Simulation summary

tetragonal MnCs$_{3}$H$_{5}$ (space group I4/mcm) by r2SCAN shifted to the HSE06 gap → refractive index at 589 nm (across c) 1.77, refractive index at 589 nm (along c) 1.79
monoclinic TaU$_{2}$Na$_{3}$N$_{6}$ (space group C2/m) by r2SCAN shifted to the HSE06 gap → refractive index at 589 nm (perpendicular to the ab plane) 2.22, refractive index at 589 nm (along a) 2.86, refractive index at 589 nm (along b) 2.86